Relaxed structures from a DFT study of interstitial H near the interface of SiO2 on 4H-SiC(1-100)

They can include metastable forms and reference structures, such as a clean host or a free molecule. Learned potentials proposed many of the starting structures, and made any amorphous part.

A periodic cell (C80H5O69Si112, net moment 1 μB), relaxed in r2SCAN:
266
Lattice="12.3112 0 0 0 10.0772 0 -0.1149 0.7693 25.09" pbc="T T T"
Si 7.629 5.174 0.193
Si 4.535 5.286 0.179
C 7.766 7.079 0.211
C 1.496 7.191 0.245
C 4.611 7.2 0.161
H 3.041 10.038 0.181
Si 1.486 5.3 0.319
Si 10.756 5.152 0.356
C 10.748 7.044 0.379
Si 6.102 2.7 1.145
Si 3.033 2.791 1.129
C 9.159 4.55 1.135
C 6.081 4.585 1.06
Si 3.062 7.771 1.136
Si 6.168 7.781 1.061
Si 9.191 2.705 1.233
Si 12.301 2.659 1.166
C -0.004 4.545 1.181
C 3.041 4.685 1.191
Si 9.219 7.767 1.205
Si 12.287 7.769 1.19
C 3.049 9.639 1.205
C 12.24 9.647 1.2
C 6.173 9.664 1.167
C 9.198 9.662 1.186
Si 1.504 0.203 2.049
Si 4.599 0.212 2.029
C 1.534 2.096 2.038
C 4.557 2.111 2.012
Si 7.67 0.198 2.096
Si 10.729 0.195 2.103
C 7.639 2.095 2.075
C 10.749 2.09 2.08
Si 6.115 5.226 2.882
Si 9.186 5.221 2.923
C 3.059 7.147 2.925
C 6.153 7.126 2.861
Si 12.288 5.21 2.956
Si 3.051 5.259 2.954
C 9.212 7.117 2.955
C 12.291 7.111 2.95
Si 1.518 2.715 3.824
Si 4.576 2.719 3.806
Si 7.656 2.715 3.836
Si 10.746 2.712 3.842
C 1.516 4.605 3.849
C 4.59 4.609 3.813
C 7.649 4.603 3.809
C 10.732 4.6 3.824
Si 7.668 7.744 3.819
Si 10.752 7.741 3.844
Si 1.518 7.756 3.832
Si 4.608 7.761 3.79
C 1.505 9.644 3.829
C 4.6 9.65 3.812
C 7.673 9.633 3.854
C 10.74 9.63 3.861
Si 3.052 0.193 4.707
Si 6.128 0.195 4.716
Si 9.207 0.19 4.742
Si 12.284 0.193 4.73
C 3.048 2.089 4.708
C 6.117 2.089 4.699
C 9.204 2.088 4.725
C 12.286 2.091 4.719
Si 1.508 5.235 5.624
Si 4.591 5.235 5.591
Si 7.662 5.234 5.593
Si 10.739 5.233 5.605
C 1.514 7.129 5.615
C 4.601 7.132 5.58
C 7.67 7.127 5.597
C 10.749 7.124 5.617
Si 3.045 2.714 6.481
Si 6.126 2.712 6.469
Si 9.21 2.714 6.501
Si 12.278 2.715 6.493
C 3.055 4.604 6.503
C 6.122 4.6 6.474
C 9.206 4.603 6.491
C 12.271 4.605 6.506
Si -0.029 7.751 6.511
Si 3.061 7.75 6.49
Si 6.136 7.753 6.482
Si 9.209 7.752 6.499
C -0.029 9.639 6.506
C 3.049 9.639 6.487
C 6.133 9.641 6.489
C 9.214 9.64 6.512
C 4.59 2.086 7.338
C 1.498 2.088 7.368
C 7.665 2.088 7.364
C 10.751 2.096 7.406
Si 1.508 10.27 7.385
Si 4.591 10.268 7.364
Si 7.673 10.271 7.382
Si 10.752 10.274 7.406
Si 6.123 5.232 8.244
Si 3.055 5.231 8.291
Si 9.209 5.236 8.273
Si 12.263 5.234 8.292
C -0.037 7.127 8.298
C 3.063 7.125 8.279
C 6.145 7.125 8.253
C 9.212 7.129 8.277
Si 1.488 2.706 9.139
Si 4.594 2.712 9.092
Si 7.664 2.715 9.134
C 7.656 4.603 9.108
C 4.597 9.624 9.133
Si 10.752 2.721 9.197
C 1.49 4.596 9.161
C 4.609 4.601 9.178
C 10.728 4.613 9.221
Si 4.622 7.74 9.153
Si 1.514 7.751 9.164
Si 7.676 7.756 9.162
Si 10.732 7.756 9.195
C 1.502 9.638 9.166
C 7.681 9.641 9.156
C 10.757 9.646 9.186
C 3.053 2.055 9.926
C 6.11 2.078 9.972
C 9.197 2.087 10.034
Si 3.061 10.235 10.02
Si 6.129 10.271 10.007
C -0.015 2.106 10.121
Si -0.023 10.279 10.096
Si 9.217 10.281 10.059
Si 1.484 5.243 10.93
Si 7.648 5.242 10.857
C 1.519 7.134 10.944
C 4.664 7.12 10.94
C 7.681 7.141 10.948
Si 4.648 5.227 10.993
Si 10.719 5.265 11.03
C 10.712 7.158 11.005
Si 3.036 2.706 11.625
Si 6.067 2.683 11.726
Si 9.21 2.693 11.807
C 3.034 4.595 11.758
C 9.122 4.569 11.787
Si 3.111 7.704 11.788
Si -0.03 7.771 11.823
Si 6.174 7.808 11.843
C 3.074 9.575 11.806
C 6.138 9.682 11.775
Si -0.015 2.762 11.94
C 6.207 4.557 11.87
C -0.045 4.657 11.941
Si 9.176 7.824 11.888
C -0.02 9.634 11.894
C 9.221 9.701 11.85
C 4.515 2.096 12.604
C 7.604 2.123 12.645
C 1.611 2.055 12.661
C 10.734 2.094 12.73
Si 1.568 10.228 12.701
Si 4.591 10.282 12.666
Si 7.648 10.335 12.688
Si 10.761 10.298 12.805
O 8.698 4.951 13.16
O 3.282 6.932 13.243
O 12.24 7.113 13.326
Si 7.155 4.456 13.535
Si 2.99 5.34 13.466
O 6.381 7.499 13.473
O 8.973 7.568 13.521
Si 0.08 5.514 13.628
H 10.665 2.486 13.755
O 7.308 2.842 13.899
O 2.121 2.528 13.963
Si 3.765 2.779 14.139
H 4.626 9.824 14.07
O 1.562 5.253 14.209
O 1.721 9.721 14.232
O 7.609 9.724 14.203
O 4.005 4.407 14.339
Si 7.654 8.094 14.35
O 10.82 9.832 14.377
O 11.378 5.097 14.813
O 6.651 5.133 14.877
O 4.196 2.077 15.503
Si 1.757 9.001 15.676
O 2.79 7.743 15.753
O 7.646 7.814 15.943
Si 11.184 9.413 15.905
O 0.232 8.52 15.973
Si 11.331 4.69 16.378
Si 6.109 5.166 16.396
O 11.017 3.102 16.464
O 5.073 6.414 16.468
O 9.951 8.676 16.614
O 11.515 0.619 16.813
Si 3.985 7.531 16.843
O 2.276 10.102 16.762
Si 4.196 2.842 16.931
O 5.49 3.783 16.962
O 2.957 3.869 17.1
O 0.448 4.939 17.142
O 10.121 5.461 17.102
O 4.621 9.031 17.107
O 7.417 5.275 17.291
Si 8.501 8.355 17.252
Si 11.698 2.04 17.479
O 0.938 2.431 17.718
Si 3.583 10.154 17.734
Si 1.533 3.936 17.841
O 4.168 1.577 17.95
Si 8.798 5.54 18.032
O 7.771 9.644 17.968
O 3.249 7.105 18.229
O 8.673 7.151 18.361
O 11.035 2.154 18.942
O 8.898 4.372 19.172
O 3.179 9.597 19.205
O 1.807 4.344 19.379
Si 8.019 10.21 19.505
Si 3.332 8.017 19.57
O 9.594 9.799 19.621
O 7.891 1.793 19.79
H 4.948 4.731 19.767
O 4.818 7.781 20.153
Si 8.562 3.252 20.331
O 11.695 8.162 20.351
Si 11.284 2.166 20.543
O 2.087 7.604 20.487
O 7.016 9.321 20.479
Si 10.675 9.38 20.746
Si 1.207 4.346 20.879
O 0.205 3.085 21.026
O 11.542 0.645 21.05
O 9.907 2.791 21.116
O 0.385 5.74 21.072
Si 0.609 7.347 21.08
Si 6.113 8.073 21.073
O 6.937 6.68 21.242
O 7.784 4.182 21.45
O 2.442 4.153 21.946
O 9.675 8.986 21.946
Si 7.802 5.653 22.168
O 9.242 6.434 22.356
O 5.494 8.345 22.536
O 0.614 7.906 22.584
Si 9.377 7.901 23.073
O 2.938 8.969 23.119
Si 2.747 4.515 23.494
Si 4.476 8.934 23.619
O 7.312 5.478 23.719
Si 1.407 8.799 23.652
O 0.773 10.314 23.692
O 4.967 10.501 23.745
O 4.098 5.426 23.758
O 7.649 0.907 23.865
O 10.497 0.879 23.895
O 1.462 5.429 23.91
O 8 8.252 23.909
H 10.699 5.502 24.037
O 10.653 8.137 24.051
Si 11.986 1.046 24.571
Si 6.173 1.125 24.561
Si 9.073 1.214 24.606
O 2.862 3.268 24.572
O -0.089 2.666 24.774
O 5.962 2.735 24.754
O 9.083 2.836 24.821

A periodic cell (C80H5O69Si112, net moment 1 μB), relaxed in r2SCAN:
266
Lattice="12.3112 0 0 0 10.0772 0 -0.1149 0.7693 25.09" pbc="T T T"
C 4.633 7.174 0.136
Si 4.54 5.265 0.189
C 1.511 7.178 0.237
H 3.057 10.025 0.174
Si 7.708 5.181 0.327
Si 1.486 5.29 0.332
C 10.729 7.017 0.348
C 7.751 7.077 0.272
Si 10.755 5.127 0.376
Si 6.112 2.679 1.143
Si 3.038 2.77 1.137
C 6.085 4.559 1.059
Si 3.078 7.757 1.122
Si 6.17 7.759 1.088
Si -0.001 2.646 1.172
C 0.005 4.533 1.192
C 9.218 4.527 1.242
C 3.048 4.666 1.189
Si 9.227 7.757 1.219
Si 12.283 7.754 1.156
C 3.063 9.624 1.197
C 6.18 9.646 1.166
C 12.251 9.632 1.195
C 9.213 9.653 1.193
Si 9.213 2.69 1.26
Si 1.515 0.186 2.045
Si 4.608 0.198 2.027
C 1.542 2.08 2.042
C 4.565 2.095 2.011
Si 7.679 0.184 2.098
Si 10.745 0.181 2.107
C 7.648 2.079 2.077
C 10.77 2.072 2.095
Si 6.125 5.212 2.886
C 3.07 7.134 2.915
C 6.152 7.111 2.877
C 12.291 7.1 2.93
Si 3.062 5.245 2.956
Si 9.213 5.211 2.975
Si 12.295 5.199 2.965
C 9.225 7.107 2.971
Si 1.528 2.704 3.827
Si 4.585 2.706 3.806
Si 7.665 2.704 3.839
C 4.598 4.595 3.817
C 7.657 4.591 3.823
Si 1.523 7.743 3.816
Si 4.612 7.748 3.795
Si 7.676 7.733 3.823
Si 10.764 7.732 3.847
C 1.515 9.63 3.824
C 4.608 9.637 3.81
Si 10.762 2.703 3.855
C 1.528 4.594 3.85
C 10.759 4.589 3.861
C 7.681 9.621 3.854
C 10.753 9.619 3.863
Si -0.014 0.182 4.729
Si 3.061 0.181 4.702
Si 6.136 0.184 4.713
Si 9.217 0.18 4.739
C -0.011 2.078 4.725
C 3.058 2.077 4.707
C 6.125 2.078 4.699
C 9.214 2.078 4.726
Si 1.519 5.224 5.625
Si 4.6 5.225 5.593
Si 7.668 5.224 5.601
Si 10.758 5.224 5.624
C 1.522 7.119 5.605
C 4.606 7.122 5.581
C 7.679 7.116 5.6
C 10.762 7.115 5.621
Si -0.021 2.707 6.497
Si 3.055 2.704 6.479
Si 6.135 2.704 6.467
Si 9.219 2.706 6.5
C -0.024 4.595 6.518
C 3.065 4.595 6.503
C 6.13 4.591 6.477
C 9.216 4.595 6.496
Si -0.017 7.742 6.508
Si 3.067 7.741 6.485
Si 6.143 7.744 6.479
Si 9.219 7.743 6.497
C -0.017 9.63 6.503
C 3.058 9.63 6.482
C 6.142 9.631 6.485
C 9.223 9.631 6.508
C 4.6 2.077 7.335
C 1.511 2.079 7.367
C 7.674 2.08 7.363
C 10.761 2.088 7.404
Si 1.519 10.262 7.379
Si 4.6 10.259 7.358
Si 7.681 10.264 7.376
Si 10.761 10.267 7.398
Si 6.132 5.225 8.244
C 6.154 7.117 8.249
Si -0.035 5.227 8.295
Si 3.066 5.223 8.288
Si 9.217 5.229 8.274
C -0.025 7.12 8.295
C 3.07 7.118 8.273
C 9.221 7.122 8.273
Si 1.5 2.699 9.135
Si 4.604 2.706 9.088
Si 7.672 2.71 9.132
C 7.665 4.597 9.11
Si 4.631 7.734 9.144
C 4.607 9.617 9.124
C 7.688 9.635 9.148
Si 10.761 2.715 9.193
C 1.505 4.589 9.157
C 4.619 4.595 9.175
C 10.737 4.607 9.22
Si 1.525 7.745 9.16
Si 7.685 7.75 9.154
Si 10.742 7.75 9.186
C 1.514 9.631 9.157
C 10.764 9.639 9.175
C 3.065 2.05 9.922
C 6.119 2.073 9.971
C 9.205 2.084 10.031
Si 3.073 10.23 10.009
Si 6.138 10.266 10
Si 9.224 10.277 10.047
C -0.004 2.098 10.109
Si -0.014 10.271 10.078
Si 1.5 5.237 10.92
Si 7.655 5.238 10.858
C 1.53 7.128 10.939
C 4.673 7.116 10.93
C 7.69 7.136 10.938
Si 4.659 5.223 10.987
Si 10.727 5.261 11.026
C 10.722 7.153 10.994
Si 3.049 2.704 11.619
Si 6.076 2.679 11.726
Si 9.217 2.692 11.805
C 3.048 4.591 11.751
C 9.129 4.568 11.792
Si 3.122 7.702 11.778
Si -0.021 7.764 11.814
Si 6.181 7.803 11.828
C 3.085 9.573 11.791
C 6.145 9.678 11.769
C 9.227 9.697 11.835
Si -0.005 2.757 11.924
C -0.028 4.65 11.917
C 6.214 4.553 11.871
Si 9.187 7.82 11.87
C -0.013 9.627 11.869
C 1.619 2.055 12.645
C 4.524 2.092 12.607
C 7.612 2.119 12.645
C 10.746 2.091 12.714
Si 1.572 10.229 12.665
Si 4.598 10.278 12.659
Si 7.657 10.33 12.678
Si 10.771 10.296 12.774
O 8.699 4.944 13.166
O 3.302 6.933 13.233
O 12.24 7.096 13.315
Si 7.153 4.452 13.542
Si 3.006 5.342 13.455
O 6.39 7.483 13.454
O 8.987 7.558 13.5
Si 0.1 5.495 13.597
H 10.682 2.474 13.743
O 7.311 2.837 13.899
O 2.123 2.519 13.953
Si 3.766 2.778 14.139
H 4.627 9.817 14.064
O 1.578 5.258 14.195
O 1.705 9.712 14.187
O 7.619 9.71 14.189
O 4.011 4.406 14.336
Si 7.665 8.079 14.321
O 10.833 9.823 14.338
O 11.401 5.002 14.748
O 6.638 5.122 14.889
O 4.18 2.099 15.52
Si 1.753 9.016 15.634
O 2.802 7.775 15.714
O 7.657 7.782 15.908
Si 11.197 9.42 15.865
O 0.239 8.522 15.951
Si 11.308 4.686 16.33
Si 6.083 5.185 16.404
O 10.949 3.119 16.522
O 5.054 6.441 16.482
O 9.96 8.692 16.564
O 2.262 10.156 16.678
O 11.522 0.639 16.753
Si 3.953 7.551 16.844
Si 4.16 2.869 16.946
O 10.083 5.544 16.914
O 5.451 3.814 16.989
O 2.921 3.897 17.128
O 0.407 4.952 17.123
Si 8.516 8.358 17.194
O 4.572 9.051 17.157
O 7.382 5.3 17.314
Si 11.67 2.032 17.482
O 0.902 2.449 17.711
Si 3.511 10.19 17.716
Si 1.483 3.956 17.845
Si 8.824 5.574 17.927
O 7.767 9.656 17.862
O 4.117 1.6 17.964
O 3.147 7.119 18.19
O 8.714 7.17 18.308
O 11.026 2.044 18.955
O 9.062 4.362 18.994
O 2.975 9.633 19.145
O 1.709 4.351 19.397
Si 7.956 10.262 19.383
Si 3.166 8.06 19.514
O 7.872 1.848 19.566
O 9.496 9.792 19.629
Si 8.553 3.278 20.121
O 4.651 7.903 20.105
O 6.852 9.489 20.336
O 1.938 7.601 20.427
O 11.556 8.129 20.423
Si 11.196 2.124 20.563
O 6.923 6.842 20.8
Si 10.523 9.346 20.793
Si 1.114 4.32 20.899
Si 6.016 8.19 20.903
O 9.805 2.805 21.044
O 0.12 3.049 21.047
O 7.641 4.249 21.071
O 0.298 5.716 21.122
Si 0.502 7.33 21.106
O 11.381 10.691 21.136
Si 7.529 5.705 21.8
O 9.477 8.888 21.932
O 2.366 4.117 21.955
O 8.908 6.353 22.416
O 5.501 8.321 22.436
O 0.596 7.899 22.604
H 5.635 5.243 23.006
O 6.568 5.501 23.087
Si 9.179 7.828 23.092
O 2.96 8.935 23.097
Si 2.685 4.472 23.502
Si 1.43 8.785 23.644
Si 4.514 8.895 23.573
O 0.797 10.303 23.693
O 5.01 10.458 23.717
O 4.055 5.382 23.756
O 7.671 0.925 23.866
O 10.511 0.852 23.902
O 1.43 5.411 23.922
O 10.517 8.032 24.003
O 7.872 8.292 23.965
H 10.642 5.444 24.063
Si 12.003 1.034 24.571
Si 6.19 1.101 24.557
Si 9.092 1.21 24.617
O 2.838 3.237 24.577
O -0.081 2.655 24.776
O 5.957 2.712 24.75
O 9.114 2.833 24.84

A periodic cell (C80H5O69Si112, charge +1), relaxed in r2SCAN:
266
Lattice="12.3112 0 0 0 10.0772 0 -0.1149 0.7693 25.09" pbc="T T T"
C 4.625 7.187 0.14
Si 7.642 5.154 0.167
Si 4.543 5.27 0.161
C 7.777 7.079 0.22
C 1.511 7.18 0.221
H 3.054 10.032 0.166
Si 10.776 5.136 0.345
Si 1.502 5.289 0.301
C 10.765 7.03 0.374
C 6.099 4.578 1.035
Si 0.007 2.65 1.149
Si 6.125 2.689 1.132
Si 3.046 2.781 1.107
C 9.168 4.541 1.107
Si 3.071 7.762 1.123
Si 6.152 7.772 1.069
Si 9.195 2.693 1.219
C 0.011 4.535 1.165
C 3.055 4.674 1.173
Si 0.001 7.761 1.178
Si 9.253 7.761 1.21
C 3.063 9.629 1.188
C 6.184 9.649 1.165
C 9.216 9.649 1.183
C 12.257 9.638 1.183
Si 1.521 0.194 2.039
Si 4.602 0.204 2.027
C 1.549 2.086 2.018
C 4.575 2.101 1.985
Si 7.684 0.19 2.1
Si 10.754 0.188 2.099
C 7.652 2.084 2.066
C 10.758 2.082 2.052
C 6.166 7.112 2.847
Si -0.008 5.199 2.943
Si 3.063 5.248 2.94
Si 6.128 5.212 2.873
Si 9.197 5.206 2.912
C -0.007 7.101 2.931
C 3.071 7.137 2.906
C 9.221 7.104 2.94
Si 1.532 2.706 3.809
Si 4.59 2.709 3.792
Si 7.669 2.704 3.832
Si 10.758 2.702 3.827
C 1.53 4.595 3.831
C 4.603 4.599 3.794
C 7.662 4.592 3.792
C 10.744 4.59 3.803
Si 1.531 7.747 3.821
Si 7.679 7.735 3.814
Si 10.769 7.731 3.835
Si 4.614 7.752 3.783
C 1.518 9.634 3.813
C 4.612 9.64 3.799
C 7.686 9.621 3.843
C 10.754 9.62 3.847
Si -0.012 0.184 4.721
Si 3.063 0.184 4.699
Si 6.139 0.186 4.71
Si 9.222 0.181 4.735
C -0.013 2.081 4.697
C 3.062 2.08 4.688
C 6.128 2.079 4.684
C 9.218 2.078 4.709
Si 1.521 5.225 5.612
Si 4.604 5.225 5.579
Si 7.674 5.224 5.585
Si 10.752 5.223 5.593
C 1.527 7.12 5.598
C 4.613 7.122 5.563
C 7.682 7.116 5.582
C 10.761 7.114 5.599
Si -0.021 2.706 6.48
Si 3.058 2.704 6.468
Si 6.138 2.703 6.459
Si 9.224 2.704 6.491
C -0.028 4.595 6.488
C 3.067 4.595 6.485
C 6.135 4.59 6.457
C 9.219 4.593 6.474
Si -0.016 7.741 6.499
Si 3.072 7.741 6.479
Si 6.147 7.744 6.472
Si 9.222 7.742 6.489
C -0.016 9.629 6.491
C 3.061 9.63 6.472
C 6.145 9.631 6.475
C 9.227 9.63 6.498
C 1.511 2.079 7.35
C 4.602 2.076 7.322
C 7.678 2.079 7.348
C 10.764 2.087 7.39
Si 1.521 10.261 7.374
Si 4.602 10.259 7.354
Si 7.685 10.262 7.372
Si 10.765 10.265 7.395
Si 6.135 5.223 8.232
C 6.157 7.115 8.237
Si -0.036 5.225 8.279
Si 3.067 5.221 8.279
Si 9.222 5.227 8.261
C -0.025 7.118 8.28
C 3.075 7.116 8.262
C 9.224 7.12 8.261
Si 1.5 2.697 9.126
Si 4.606 2.703 9.08
Si 7.677 2.706 9.122
C 1.503 4.587 9.143
C 7.669 4.593 9.092
Si 4.634 7.73 9.14
Si 7.688 7.747 9.149
C 4.609 9.614 9.118
C 7.693 9.632 9.14
Si 10.765 2.713 9.185
C 4.621 4.592 9.161
C 10.741 4.604 9.205
Si 1.527 7.742 9.151
Si 10.744 7.748 9.182
C 1.515 9.629 9.15
C 10.769 9.636 9.171
C 3.065 2.046 9.91
C 6.122 2.068 9.956
C 9.209 2.078 10.018
Si 3.073 10.226 10.008
Si 6.141 10.262 9.994
Si 9.229 10.272 10.046
C -0.002 2.097 10.104
Si -0.011 10.27 10.083
Si 7.66 5.233 10.843
Si 1.497 5.234 10.915
C 1.531 7.125 10.927
C 4.676 7.111 10.924
C 7.693 7.131 10.931
Si 4.66 5.218 10.98
Si 10.732 5.257 11.017
C 10.725 7.149 10.989
Si 3.048 2.697 11.61
Si 6.08 2.674 11.713
C 3.046 4.586 11.742
Si 9.222 2.684 11.794
C 9.134 4.56 11.771
Si 3.122 7.695 11.774
Si -0.017 7.764 11.806
Si 6.185 7.798 11.827
C 3.086 9.566 11.791
C 6.15 9.672 11.76
C 9.233 9.692 11.836
Si -0.002 2.754 11.927
C 6.219 4.547 11.854
C -0.032 4.649 11.924
Si 9.188 7.815 11.872
C -0.008 9.626 11.878
C 1.624 2.047 12.646
C 4.528 2.086 12.588
C 7.616 2.113 12.63
C 10.747 2.086 12.714
Si 1.579 10.22 12.686
Si 4.604 10.273 12.652
Si 7.66 10.325 12.674
Si 10.773 10.291 12.789
O 8.71 4.942 13.144
O 3.293 6.923 13.228
O -0.056 7.107 13.309
Si 7.167 4.446 13.52
Si 3.001 5.331 13.451
O 6.392 7.486 13.454
O 8.986 7.556 13.505
Si 0.093 5.508 13.61
H 10.678 2.477 13.739
O 2.135 2.518 13.948
O 7.319 2.833 13.883
Si 3.779 2.77 14.123
H 4.638 9.814 14.056
O 1.573 5.243 14.194
O 1.729 9.712 14.216
O 7.62 9.711 14.188
O 4.018 4.398 14.324
Si 7.664 8.081 14.329
O 10.831 9.827 14.363
O 11.384 5.095 14.791
O 6.664 5.122 14.864
O 4.215 2.069 15.486
O 2.797 7.736 15.74
Si 1.764 8.995 15.66
O 7.655 7.796 15.924
Si 11.193 9.407 15.889
O 0.24 8.516 15.962
O 11.027 3.096 16.435
Si 11.339 4.685 16.352
Si 6.116 5.159 16.379
O 5.084 6.409 16.45
O 9.959 8.67 16.598
O 2.284 10.097 16.746
O 11.515 0.609 16.809
Si 3.996 7.525 16.822
Si 4.206 2.836 16.912
O 5.495 3.782 16.959
O 2.962 3.859 17.075
O 0.454 4.933 17.122
O 10.129 5.452 17.084
O 4.631 9.025 17.093
Si 8.509 8.341 17.225
O 7.421 5.268 17.281
Si 11.703 2.038 17.454
O 0.941 2.425 17.709
Si 3.592 10.153 17.712
Si 1.54 3.93 17.815
O 4.177 1.574 17.935
O 7.77 9.629 17.946
Si 8.806 5.536 18.007
O 3.267 7.098 18.216
O 8.683 7.145 18.347
O 11.03 2.167 18.917
O 8.907 4.376 19.162
O 3.191 9.596 19.187
O 1.817 4.345 19.354
Si 3.343 8.019 19.544
Si 8.028 10.207 19.465
O 9.606 9.802 19.586
O 7.898 1.784 19.762
O 4.822 7.783 20.154
Si 8.573 3.24 20.296
O 11.718 8.159 20.313
Si 11.293 2.178 20.512
O 2.11 7.605 20.48
O 7.045 9.32 20.474
Si 10.714 9.392 20.677
Si 1.22 4.345 20.85
O 11.563 0.652 21.014
O 0.207 3.094 21.009
Si 6.125 8.073 21.042
O 9.908 2.779 21.1
O 0.397 5.741 21.054
Si 0.63 7.344 21.052
O 6.961 6.684 21.218
O 7.78 4.158 21.429
O 2.453 4.15 21.922
O 9.717 8.977 21.9
Si 7.79 5.625 22.128
O 9.249 6.397 22.344
O 5.551 8.355 22.534
O 0.605 7.908 22.56
Si 9.491 7.852 22.976
O 2.953 8.942 23.086
Si 2.758 4.507 23.468
Si 1.42 8.785 23.626
Si 4.484 8.912 23.597
O 4.112 5.419 23.737
O 7.314 5.498 23.686
H 7.784 9.298 23.721
O 0.792 10.304 23.673
O 4.979 10.484 23.731
O 8.003 8.301 23.828
O 7.67 0.747 23.878
O 10.513 0.865 23.886
O 1.475 5.422 23.89
H 10.72 5.509 24.018
O 10.644 8.138 24.047
O 2.881 3.261 24.548
Si 12.015 1.039 24.557
Si 6.16 1.102 24.576
Si 9.111 1.199 24.624
O 6.033 2.712 24.73
O -0.081 2.659 24.752
O 9.033 2.81 24.796
